formula	space group	functional	remark	mixing enthalpy with respect to P-62m KS and P-62m KO [meV atom⁻¹]
K3S2O	P3, trigonal	LDA	doubtful: the cell and its end members may not have kept one structure	-26.54